DFT results

When RhPI$_{2}$ (space group P3m1, #156) is calculated with r2SCAN+D3(BJ) (remark: doubtful: differences from other cells or methods may come from unequal k-meshes, smearings or other settings), the highest zone-center phonon frequency of the computed cell is 443.7 cm⁻¹.
We ran rev-vdW-DF2 on ordered In0.5Al0.25Ga0.25Se (space group C2) and found that its highest zone-center phonon frequency of the computed cell is 358.7 cm⁻¹.
We ran SevenNet-l3i5 (machine-learned potential) on CrRh2Sn (space group I4/mmm) (-1% uniaxial strain along [110]) and found that its highest zone-center phonon frequency of the computed cell is 229.9 cm⁻¹, its strain energy per atom is 0.648 meV per atom and its uniaxial normal stress (compression negative) is -1.395 GPa.
We ran HSE on MnScAlS2Se2 (space group P1) and found that its highest zone-center phonon frequency of the computed cell is 424.6 cm⁻¹ and its maximum spin magnetic moment on a single atom is 4.496 μB.
We ran r²SCAN on Sr2WO5 (space group C2/c) (-2.4% biaxial strain in the (001) plane) and found that its highest zone-center phonon frequency of the computed cell is 872.1 cm⁻¹, its strain energy per atom is 9.578 meV per atom and its mean in-plane stress (negative in compression) is -4.556 GPa.
When CuCo$_{2}$Ta (space group Immm, #71) is calculated with PET-OMat-S (machine-learned potential), the highest zone-center phonon frequency of the computed cell is 259.4 cm⁻¹.
When sodium thiophosphate (space group Pmn2$_{1}$, #31) is calculated with r²SCAN, the highest zone-center phonon frequency of the computed cell is 560.2 cm⁻¹.
We ran PET-MAD-S 1.6 (machine-learned potential) on Be$_{2}$Li$_{3}$NaTe$_{4}$ (space group Cm, #8) and found that its highest zone-center phonon frequency of the computed cell is 434.2 cm⁻¹.
When KCuCdS2 (space group Cmme) is calculated with HSE, the highest zone-center phonon frequency of the computed cell is 397.8 cm⁻¹.
When Mg$_{2}$BaSe$_{3}$ (space group Immm, #71) is calculated with r²SCAN, the highest zone-center phonon frequency of the computed cell is 289.6 cm⁻¹.
We ran GGA-PBEsol on BaSiCl$_{4}$F$_{2}$ (space group I4/mmm, #139) and found that its highest zone-center phonon frequency of the computed cell is 743.6 cm⁻¹.
When NiPt$_{4}$ (space group I4/m, #87) is calculated with MACE-MPA-0 (machine-learned potential), the highest zone-center phonon frequency of the computed cell is 188.1 cm⁻¹.
We ran r²SCAN on NiInSe$_{2}$ (space group P$\bar{6}$m2, #187) and found that its highest zone-center phonon frequency of the computed cell is 188.9 cm⁻¹.
When In$_{2}$SeBr$_{4}$ (space group I4/mmm, #139) is calculated with MACE-MPA-0 (machine-learned potential), the highest zone-center phonon frequency of the computed cell is 163.3 cm⁻¹.
We ran HSE on Rb$_{2}$K$_{2}$Cs$_{4}$Se$_{3}$S (space group Fmm2, #42) and found that its highest zone-center phonon frequency of the computed cell is 145.2 cm⁻¹ and its enthalpy of mixing ΔH$_{mix}$ from the P$\bar{4}$m2 end members Cs$_{2}$KRbS$_{2}$ and Cs$_{2}$KRbSe$_{2}$ is 1.627 meV per atom.
We ran r²SCAN on Al$_{3}$W$_{3}$Nb$_{2}$TaTi$_{3}$ (space group Imm2, #44) (remark: doubtful: differences from other cells or methods may come from unequal k-meshes, smearings or other settings) and found that its highest zone-center phonon frequency of the computed cell is 345.3 cm⁻¹.
We ran rVV10 on Sr$_{2}$TeCl$_{2}$ (space group P$\bar{3}$m1, #164) and found that its highest zone-center phonon frequency of the computed cell is 190.7 cm⁻¹.
When In5Al2GaN8 (space group Cm) is calculated with GGA-PBEsol, the highest zone-center phonon frequency of the computed cell is 697.4 cm⁻¹ and the enthalpy of mixing ΔH$_{mix}$ from the Cm end members In$_{5}$Al$_{3}$N$_{8}$ and In$_{5}$Ga$_{3}$N$_{8}$ is 0.587 meV per atom.
We ran r²SCAN on In$_{2}$YKI$_{3}$Cl$_{3}$ (space group P1, #1) and found that its highest zone-center phonon frequency of the computed cell is 250.1 cm⁻¹.
We ran PET-OMAD-S (machine-learned potential) on HgPb$_{2}$CdSTe$_{3}$ (space group Pm, #6) and found that its highest zone-center phonon frequency of the computed cell is 260.2 cm⁻¹.
When manganese telluride (space group Cmc2$_{1}$, #36) (-2.4% (100) biaxial strain) is calculated with SevenNet-0+D3(BJ) (machine-learned potential), the highest zone-center phonon frequency of the computed cell is 185.4 cm⁻¹.
We ran r²SCAN on AgRb$_{2}$Cl$_{7}$ (space group I4/mmm, #139) and found that its highest zone-center phonon frequency of the computed cell is 355.3 cm⁻¹.
When Ga$_{4}$Mn (space group Im$\bar{3}$m, #229) (biaxially strained by +2% in the (001) plane, cell otherwise fixed) is calculated with PET-OMat-S (machine-learned potential), the highest zone-center phonon frequency of the computed cell is 288.3 cm⁻¹, the strain energy per atom is 8.580 meV per atom and the mean in-plane stress (negative in compression) is 3.588 GPa.
We ran PET-OMat-S (machine-learned potential) on MoFe3Si2 (space group P4/mmm) and found that its highest zone-center phonon frequency of the computed cell is 432.4 cm⁻¹.
When AlNaCs$_{2}$H$_{6}$ (space group Fm$\bar{3}$m, #225) is calculated with GGA-PBEsol, the highest zone-center phonon frequency of the computed cell is 1415 cm⁻¹.
We ran r²SCAN on InY$_{3}$O$_{6}$ (space group R3, #146) and found that its highest zone-center phonon frequency of the computed cell is 590.2 cm⁻¹ and its enthalpy of mixing ΔH$_{mix}$ from the R$\bar{3}$c end members In$_{2}$O$_{3}$ and Y$_{2}$O$_{3}$ is 15.57 meV per atom.
We ran r²SCAN on Bi$_{2}$SO$_{6}$ (space group Ccce, #68) and found that its highest zone-center phonon frequency of the computed cell is 1125 cm⁻¹.
When ScSb$_{3}$Ga$_{4}$O$_{12}$ (space group P2, #3) is calculated with r²SCAN, the highest zone-center phonon frequency of the computed cell is 787.9 cm⁻¹.
We ran MACE-MPA-0+D3(BJ) (machine-learned potential) on AgHg2InSe4 (space group I-42m) and found that its highest zone-center phonon frequency of the computed cell is 193.0 cm⁻¹.
We ran SevenNet-0 (machine-learned potential) on Pd$_{2}$CuV (space group P4/mmm, #123) and found that its highest zone-center phonon frequency of the computed cell is 234.1 cm⁻¹.
We ran GGA-PBEsol on SnTiO$_{4}$ (space group I$\bar{4}$m2, #119) and found that its highest zone-center phonon frequency of the computed cell is 785.2 cm⁻¹ and its enthalpy of mixing ΔH$_{mix}$ from the I41/amd end members TiO$_{2}$ and SnO$_{2}$ is 39.03 meV per atom.
We ran r²SCAN on GaAlAg$_{2}$O$_{4}$ (space group P$\bar{3}$m1, #164) (1/1 SL) and found that its highest zone-center phonon frequency of the computed cell is 743.3 cm⁻¹.